First-principles data

Crystal, Symmetry, System, Method, Remark, Result
Ga5ZnMg2, Cmmm, -, PET-MAD-S 1.6 (machine-learned potential), -, heat of formation -0.02 eV per atom
Zn2MgO3, I-4m2, -, r2SCAN meta-GGA, -, cell volume per atom 11.8 A^3/atom
IrRbS2, R3m, -, r2SCAN meta-GGA, -, cell volume per atom 21.2 A^3/atom
WGe2 (tungsten digermanide), I4/mmm, +0.75% strain applied along the [100] axis, PET-OMAD-S (machine-learned potential), without LO-TO splitting, highest phonon wavenumber at q = 0 (without LO–TO splitting) 259 cm-1
Ge11C, P3m1, -, optPBE-vdW, -, density of electronic states g(E) within roughly 0.4 eV on either side of the Fermi level 0.127 states/eV per atom
Ag3W, Pmmm, -, HSE06 hybrid DFT, -, cell volume per atom 16.9 A^3/atom
GaAl3P3Sb, Amm2, -, HISS, -, K0 83 GPa
W2OF8, C2/m, +3.6% biaxial strain in the (001) plane, r2SCAN meta-GGA, -, theoretical lowest direct bandgap 0.313 eV